compound	symmetry	case	theory	remark	result
gaseous Nb(OEt)2⁻	-	triplet, anion of: diethoxoniobium	ωB97X-D3(BJ)	-	niobium–oxygen distance (centre to ligand) 1.916 Å; angle subtended at Nb by two O atoms 179 °
the gas-phase dissociation SnH2(NMe3) → SnH(NMe3) + H	-	-	CCSD(T)//ωB97X-D3(BJ)	not checked against measurements	ΔE_diss(0 K) 2.78 eV
Si(100)-(2×1):H with one H bonded to each Si of every dimer	-	band of the Si-H stretch of SiH bonded to three Si (3 modes per cell) at the reacting site before the step Si-H* + Si(nPr)Cl3 → Si-Si(nPr)Cl2* + HCl, cell area 1.2 nm²	r2SCAN+rVV10	-	intensity-weighted centroid of the harmonic frequencies 2159 cm-1; ν_anh (Morse estimate) 2078 cm-1; harmonic wavenumber after deuteration (H → D) 1553 cm-1
the gas-phase reaction Se(NiPr2)2 → SeH(NiPr2) + iPrN=CMe2	-	-	transition-state theory on ωB97M-V//PBE0-D3(BJ)	not checked against measurements; unsure, as CCSD(T) disagrees	log10 k∞ (s⁻¹) at 200 °C -7.7; log10 k∞ (s⁻¹) at 300 °C -4.0; log10 k∞ (s⁻¹) at 400 °C -1.4
polar orthorhombic ZrO2 (space group Pca2_1) with 3.12% of the cations replaced by La and 3.12% by Ta	-	zero stress, single Zr30LaTaO64 SQS cell, homogeneous polarization switching with polar and spacer layers interchanged	r²SCAN	not checked against measurements	E_reversed − E_initial (dopants fixed in place) 0.3 meV per formula unit; switched charge density along c divided by two (P_s) 50.4 μC cm⁻²
free-standing 2H-WS2 monolayer with an adsorbed Ag atom	-	-	rev-vdW-DF2	-	thermodynamically stable charge state with the Fermi level at mid-gap 0.00 e
amorphous Ga2O3	-	O atom (neighbours Ga at 1.86 Å (which has 4 O), Ga at 1.92 Å (4 O), Ga at 1.99 Å (5 O); 2.9 Å from the defect) at an O vacancy (charge +1; the missing O was bonded to 3 Ga; nearest metals Ga at 1.7 Å, Ga at 2.0 Å, Ga at 2.3 Å, Ga at 3.3 Å and Ga at 3.3 Å)	HSE06 on r2SCAN geometries	a learned potential made the glass; this form is never the stable one in HSE06	s contribution to the local spin moment in the PAW sphere 0.007 electrons; n_p↑ − n_p↓ within the atomic PAW sphere 0.045 electrons
EtSH adsorbed on Ge(100)-(2×1), with one Cl on each dimer atom	-	0.78 intact molecules per nm²	ωB97M-V//r2SCAN+rVV10	not checked against measurements	adsorption energy (negative if bound) -0.28 eV
LuNi2Si2 (lutetium nickel silicide)	I4/mmm	r2SCAN-optimized geometry	r²SCAN	-	ρλ along the a axis at constant λ 11.5 ×10⁻¹⁶ Ω m²; (ρ₀λ)_c, constant mean free path 7.39 ×10⁻¹⁶ Ω m²; ρλ product (constant mean free path, from the direction-averaged conductivity) 9.71 ×10⁻¹⁶ Ω m²
gaseous ReMe3	-	name: trimethylrhenium	PBE0-D3(BJ)//ωB97X-D3(BJ)	-	IE_v 6.39 eV
bare monoclinic HfO2(-111)	-	surface Hf atom (bonded to 6 O, and to N of the adsorbate; 1.4 Å below the adsorbate-free surface's top heavy atom; one of 2 alike) beside intact adsorbed N2H4, coverage 0.76 per nm²	r2SCAN+rVV10	-	smallest bonded Hf–O distance 2.05 Å; longest Hf–O bond length 2.15 Å; bond length between surface Hf and adsorbate N 2.48 Å
non-polar orthorhombic (Pbcn) Hf0.5Zr0.5O2 with La on 3.12% of the cation sites and Ta on 3.12% of the cation sites	-	stress-free, one quasi-random Hf15Zr15LaTaO64 cell	HSE06 on r2SCAN+rVV10 geometries	not checked against measurements	ΔE_HOMO relative to the polar Pca2_1 phase, aligned at the anions -0.28 eV; conduction-band-minimum shift from the polar Pca21 phase's value, anion-aligned 0.23 eV
amorphous Al2O3 with a surface OH density of 7.2 nm⁻²	-	Hf atom (bonded to 10 C and 2 Cl, and to O of the surface) of intact adsorbed HfCp2Cl2, adsorption density 0.90 nm⁻²	PBEsol ΔSCF on r2SCAN+rVV10 geometries	not checked against measurements; one small patch, and a learned potential made the glass; the surface is metastable, as it has a lower form; less sure for a transition metal in a compound	core-level Hf 4f7/2 binding-energy shift (relative to Hf bonded to 2 Cl and 10 C in gaseous HfCp2Cl2) -0.61 eV
AlCl4 adsorbed on RhAl(110) exposing both Al and Rh atoms	-	-	RPBE//rev-vdW-DF2	the same calculation in rev-vdW-DF2 missed its lab check; some starts fell apart, so it may be short-lived	formation energy (reference species: Al(s), HCl(g), H2(g)) -4.34 eV
Ta(NH2)Br3 adsorbed on the N-terminated (10-11) surface of ε-TaN	-	-	RPBE//rev-vdW-DF2	the same calculation in rev-vdW-DF2 missed its lab check; some starts fell apart, so it may be short-lived	E_f (vs. Ta(s), HBr(g), NH3(g), H2(g)) -5.31 eV
the reaction Rh(CH2CHCH2)(CO)2(g) + 17/2 O3(g) → Rh(s) + 5 CO2(g) + 2 H2(g) + 17/2 O2(g) + 1/2 H2O(g)	-	-	ωB97M-V with measured sublimation enthalpies	this method missed its lab check	reaction enthalpy ΔH at T = 298 K -35.64 eV
acetic acid adsorbed on amorphous InGaZnO4 with 6.9 OH per nm²	-	0.86 intact molecules per nm²	r2SCAN+rVV10	not checked against measurements; one small patch, and a learned potential made the glass; the surface is metastable, as it has a lower form	adsorption energy (negative if bound) -1.39 eV
amorphous Ga-Zn oxide (Ga:Zn = 1:5)	-	O atom (bonded to 3 Zn; 2.60 Å from the defect) at interstitial H (charge -1; as H on metal; nearest metals Zn at 1.6 Å, Zn at 1.8 Å, Zn at 2.6 Å, Ga at 2.9 Å and Zn at 3.2 Å)	HSE06 on r2SCAN geometries	such values missed their lab check; a learned potential made the glass; usually not the lowest form at this charge	electric quadrupole coupling constant C_Q of the O-17 nucleus 4.44 MHz
AlN (aluminum nitride)	P63mc	Al PKA, wurtzite lattice, 4 N nearest neighbours, simulation cell of 192 atoms at 0 K, initial velocity at roughly 3° to [11-20] and 33° to the direction towards a bonded neighbour, along a line passing 0.2 Å from the Al atom 3.1 Å in front	r2SCAN molecular dynamics	-	maximum PKA displacement at a recoil energy of 11.9 eV 1.44 Å; maximum PKA displacement at a recoil energy of 14.3 eV 1.67 Å; maximum PKA displacement at a recoil energy of 17.2 eV 1.87 Å; maximum PKA displacement at a recoil energy of 20.6 eV 2.03 Å; maximum PKA displacement at a recoil energy of 24.8 eV 2.15 Å; maximum PKA displacement at a recoil energy of 29.7 eV 2.27 Å
NiSi2 (nickel silicide)	Fm-3m	freestanding 0.72 nm (100) film, 5 atomic layers thick, Si-terminated top and bottom, current in the [011] direction at 300 K	PBEsol on rescaled r2SCAN geometries	not checked against measurements	conductance per unit width in the ballistic limit (Fermi energy shifted by -0.2 eV) 9.32 G₀/nm; conductance per unit width in the ballistic limit (Fermi energy shifted by -0.1 eV) 9.21 G₀/nm; conductance per unit width in the ballistic limit (Fermi energy shifted by +0.1 eV) 9.27 G₀/nm; conductance per unit width in the ballistic limit (Fermi energy shifted by +0.2 eV) 9.37 G₀/nm
adsorbate-free Pt(111)	-	one impact of a neutral 4 eV Xe atom, θ_i = 45° from the normal, impact parameters b_1 = 0.70 Å and b_2 = 1.57 Å (both top-layer Pt), T_s = 0 K, depth = 0 at the topmost host atom, negative above	r2SCAN molecular dynamics	one trajectory, not a mean	increase in potential energy at t = 1.3 fs -0.06 eV; increase in potential energy at t = 27.2 fs -0.10 eV; increase in potential energy at t = 53.7 fs -0.12 eV; increase in potential energy at t = 80.2 fs -0.01 eV; increase in potential energy at t = 107.5 fs 0.44 eV; increase in potential energy at t = 137.1 fs 1.27 eV
amorphous In-Ga-Zn oxide (In:Ga:Zn = 2:1:1)	-	Ga atom (neighbours O at 1.78, 1.84 and 1.89 Å; H at 1.71 Å; nearest metal Zn at 2.98 Å; 1.71 Å from the defect) at an O vacancy holding one H (charge -1; as H on metal; the missing O was bonded to 1 In and 2 Ga; nearest metals Ga at 1.9 Å, In at 2.0 Å, Ga at 2.7 Å, Zn at 3.1 Å and Zn at 3.3 Å)	LAK on r2SCAN geometries	such values missed their lab check; a learned potential made the glass; it may ionize in a larger cell; metals trap two of the electrons, and in HSE06 such forms are almost never as stable as charge +1	⁷¹Ga C_Q -23.4 MHz; quadrupolar asymmetry 0.55
CH3N adsorbed on CoSi(100) exposing both Co and Si atoms	-	-	rev-vdW-DF2	-	net Bader charge of the adsorbate -1.31 e; change in work function due to adsorption of one adsorbate per 1.17 nm² -0.34 eV; highest harmonic wavenumber of the adsorbate 2991 cm-1
the aqueous conversion of [WO2(C2H3O2)(OH)3]²⁻ (distorted octahedral, singlet, ligand bound by 1 carboxyl O) to [WO3(C2H3O2)(OH)]²⁻ (trigonal bipyramidal, singlet, ligand bound by 1 carboxyl O)	-	balanced by liquid water; ligand, in any protonation state: acetate	r2SCAN-D4/SMD//B3LYP-D4 with no outer waters	not checked against measurements	standard Gibbs free energy change at 25 °C -16.6 kJ/mol
CHCCHCCH* → CHCCH* + CHC* step on the Si-terminated PtSi(011) surface, indexed with b < a < c	-	-	RPBE//rev-vdW-DF2	a much lower path may exist	energy barrier for the surface reaction from the adsorbed initial state 2.09 eV
Ni3Si (nickel silicide)	Pm-3m	0.2 at.% Si-rich	PBEsol + dilute-defect thermodynamics	the same calculation in r2SCAN missed its lab check on diffusion in compounds	E_a,eff(V_Ni, 300 °C), formation plus migration 2.45 eV; E_a,eff(V_Si, 300 °C), formation plus migration 5.54 eV; Arrhenius activation energy of Si antisite-vacancy pair diffusion at 300 °C, including defect formation and migration 2.18 eV; effective diffusion activation energy at 300 °C, divacancy mechanism, including formation and migration terms 5.28 eV; effective activation energy for diffusion via the Ni interstitial at 300 °C (formation + migration) 4.10 eV; effective activation energy for diffusion via the Si interstitial at 300 °C (formation + migration) 3.72 eV
Na-Cd-Pb compound Na2CdPb	F-43m	r2SCAN-optimized geometry	r²SCAN	-	ρ₀λ figure of merit in the constant-mean-free-path approximation 64.9 ×10⁻¹⁶ Ω m²
Si0.5Ge0.5(100)-(2×1), with one Cl on each dimer atom	-	etch step (*Ge)(*Si)SiCl2 → the surface without it + SiCl2(g) (SiCl2 leaving; once the site has reacted with 1 HCl), 1.22 nm² surface cell	transition-state theory on RPBE//r2SCAN+rVV10	r2SCAN+rVV10 missed its lab check on barriers; a lower path may exist; includes the strain of a crowded layer; one random arrangement of the alloy; the products lie above the transition state; the saddle may be that of another motion	lg(k/s⁻¹) for passage over the barrier at 25 °C -10.8; lg(k/s⁻¹) for passage over the barrier at 250 °C -0.2; lg(k/s⁻¹) for passage over the barrier at 600 °C 5.4
gas-phase reaction ZnMe2(NCMe) → ZnMe2 + MeCN	-	NCMe: acetonitrile	CCSD(T)//PBE0-D3(BJ)	not checked against measurements; a ligand is only loosely held	bond dissociation enthalpy, ΔH_298 15.0 kJ/mol
gas-phase electron-impact dissociative ionization PbI4 + e⁻ → PbI3⁺ (rearranged) + I + 2e⁻	-	-	B2GP-PLYP-D3(BJ)//ωB97X-D3(BJ)	not checked against measurements	thermochemical onset at 0 K 9.30 eV
acid-promoted hydrolysis of the Si–C linkage in Si(CH2SiH3)2(OH)–CH2SiH3 (model compound for SiC or SiCO) with aqueous H3O⁺	-	reactants plus 3 explicit H2O, etchant conc. 1 M, dissociative mechanism	PBE0-D3(BJ)/SMD//B3LYP-D4	this method missed its lab check; no saddle was found, so a constrained structure stands in for it; in ωB97M-V/SMD it lies below a neighboring minimum, so is no barrier from that side; probably too high, as the hydronium must stay beside the bond	Gibbs energy of the fourth transition state relative to the separated reactants (Si-O forms and H transfer, 25 °C) 109.0 kJ/mol
SnO2 (P42/mnm) with Nb on 6.25% of the Sn sites (1.7×10²¹ cm⁻³)	-	periodic array of neutral dopants, at the undoped r2SCAN lattice, no spin-orbit coupling	LAK on r2SCAN geometries	not checked against measurements; dopant states pin the Fermi level, so the carrier count is an estimate	CBM weight on Nb 4.8 %; CB edge exchange splitting (minority spin minus majority spin) 0.036 eV